Calculated properties

CdSnSTe (Amm2) | MS2 (remark: doubtful: it includes the strain energy of another functional's geometry) | formation energy per atom: -0.28 eV atom⁻¹
Cd<sub>3</sub>PAs (Pmm2) | PBEsol | formation energy per atom: 0.04 eV atom⁻¹
ordered AgCd<sub>0.5</sub>Hg<sub>0.5</sub>AsS<sub>3</sub> (P1) | PET-OMat-S (machine-learned potential) | formation energy per atom: -0.20 eV atom⁻¹
HfTiN (Pm) | PBEsol | formation energy per atom: -1.42 eV atom⁻¹
Ta<sub>2</sub>NbC<sub>3</sub> (I4/mmm) | PET-OMAD-S (machine-learned potential) | formation energy per atom: -0.67 eV atom⁻¹
Cs<sub>6</sub>OBr<sub>4</sub> (R-3c) | LDA (remark: doubtful: it includes the strain energy of another functional's geometry) | formation energy per atom: -2.04 eV atom⁻¹
Li<sub>2</sub>Ga<sub>5</sub> (P4/mbm) | PET-OMAD-S (machine-learned potential) | formation energy per atom: -0.19 eV atom⁻¹
Ti<sub>3</sub>SSe<sub>5</sub> (P3m1) | PET-OMAD-S (machine-learned potential) (remark: doubtful: it includes the strain energy of another functional's geometry) | formation energy per atom: -1.18 eV atom⁻¹
AlAgCu2 (P2/m) | PBE | formation energy per atom: -0.04 eV atom⁻¹
RhCoAl2 (P4/mmm) | r2SCAN+rVV10 (remark: doubtful: it includes the strain energy of another functional's geometry) | formation energy per atom: -0.86 eV atom⁻¹
rock-salt InN (Fm-3m) | rVV10 | formation energy per atom: 0.24 eV atom⁻¹ [measured: InN (P63mc): formation enthalpy -17 kJ/mol]
ordered AlP<sub>0.5</sub>As<sub>0.5</sub> (R3m) | LDA (remark: doubtful: it includes the strain energy of another functional's geometry) | formation energy per atom: -0.52 eV atom⁻¹
HfZr2Ti3N6 (Cm) | optB88-vdW (remark: doubtful: it includes the strain energy of another functional's geometry) | formation energy per atom: -2.12 eV atom⁻¹
AgEuHfWO<sub>6</sub> (F-43m) | r2SCAN (remark: doubtful: it includes the strain energy of another functional's geometry) | formation energy per atom: -2.64 eV atom⁻¹
Fe<sub>4</sub>PtPdNi<sub>2</sub> (Pmm2) | PBEsol | formation energy per atom: -0.06 eV atom⁻¹
ordered Mg<sub>0.375</sub>Zn<sub>0.625</sub>O (Amm2) | LDA (remark: doubtful: it includes the strain energy of another functional's geometry) | formation energy per atom: -2.10 eV atom⁻¹